hybrid DFT (HSE06) run on InAlP2 (space group P-4m2), (112) surface, ending in P over InAl, from the bulk band edges finished: CBM depth below vacuum = 3.54 eV
DFT (r2SCAN) run on (0001) alpha-sodium hexafluoroarsenate surface, terminated by half a layer of Na over 3 F, from the bulk band edges finished: CBM depth below vacuum = 3.86 eV
hybrid DFT (HSE06) run on K2PtBr4 (potassium tetrabromoplatinate(II)) (space group P4/mmm), (100)-oriented surface, terminated by half a layer of K over 2 Br, from the bulk band edges finished: CBM depth below vacuum = 2.47 eV
DFT (r2SCAN) run on Ba2SrWO6 (space group C2/m), (11-1) surface, ending in O over SrWO2, from the bulk band edges finished: CBM depth below vacuum = 2.18 eV
hybrid DFT (HSE06) run on (110) AgCd2GaS4 surface (space group I-42m), terminated by AgGaS2 over S, from the bulk band edges finished: CBM depth below vacuum = 4.48 eV
hybrid DFT (HSE06) run on CeSc3(BO3)4 (space group R32), (10-11) surface, ending in 2 O over Sc, from the bulk band edges finished: CBM depth below vacuum = 1.67 eV
hybrid DFT (HSE06) run on (10-1) AlB2BiO6 surface (space group C2), terminated by O over O and O, from the bulk band edges finished: CBM depth below vacuum = 3.69 eV
hybrid DFT (HSE06) run on (010) C7H7KO6S surface (space group P-1), terminated by H over O, from the bulk band edges finished: CBM depth below vacuum = 2.78 eV